Simulation summary

When an O atom (bonded to 2 In and 1 Ga; 3.60 Å from the defect) at an O vacancy (charge +2; the missing O was bonded to 3 Ga; nearest metals Ga at 2.2 Å, Ga at 2.5 Å, Ga at 2.6 Å, Ga at 2.8 Å and Ga at 3.1 Å) in amorphous In-Ga oxide (In:Ga = 2:1) is calculated with HSE06 on r2SCAN geometries (remark: such values missed their lab check; a learned potential made the glass; the structure isn't a minimum in HSE06), the ¹⁷O quadrupolar coupling constant C_Q is 5.24 MHz. When an O atom (bonded to 1 In, 1 Ga and 2 Zn at 1.88 to 2.41 Å) in a-In–Ga–Zn–O with cation ratio In:Ga:Zn = 2:1:3 (defect-free, melt-quenched sample 6) is calculated with DFT-r2SCAN (remark: such values missed their lab check; a learned potential made the glass), the ¹⁷O quadrupolar coupling constant C_Q is -2.63 MHz and the quadrupolar asymmetry parameter η<sub>Q</sub> is 0.86.